Calculations on Sr2AgCu2V3O12 (I41/a) with r²SCAN yield a volume of 13 Å^3/atom.
Calculations on NiHf₃S₆ (R-3) with r²SCAN yield a volume of 19 Å^3/atom.
Calculations on Pr₂ZnSn₄ (Pnma) with r²SCAN yield a volume of 27 Å^3/atom.
With r²SCAN, we obtain for Pr4OsTl (F-43m) a volume of 30 Å^3/atom.